Calculated properties

- double perovskite Sr₂NiTeO₆ [C2/m]: DFT-r2SCAN magnetic moment 0.00 μB per atom
- iron nickel arsenide (Fe₃Ni₄As₄) [P4̄3m]: DFT-r2SCAN magnetic moment 1.09 μB per atom
- scandium nickel silicide (Sc₅NiSi₂) [Cmcm]: DFT-PBE magnetic moment 0.00 μB per atom
- CsVWO6 [P21/m]: DFT-r2SCAN magnetic moment 0.00 μB per atom